Formula & Case & Theory & Remark & log10 of the backward rate constant (s⁻¹) at 250 °C \\
\hline
amorphous MoO3 with 4.1 OH per nm² (a model of molybdenum's native oxide), carrying the product of Ru(dmbd)(CO)3 → Ru(dmbd)(CO)2* + CO & reaction Ru(dmbd)(CO)2* + H2 → RuH(dmbd)(CO)2* + H* (with that H on an atom that held the fragment), 1.46 nm² supercell, gas pressure 10 Pa & transition-state theory on HSE06-D3(BJ)//r2SCAN+rVV10 & not checked against measurements; from a constrained structure, not a true saddle; its electronic state is in doubt; one patch of a glass that a learned potential made; the precursor's own reaction is doubtful; the reference surface relaxed to a lower form; with estimated vibrations & -0.8 \\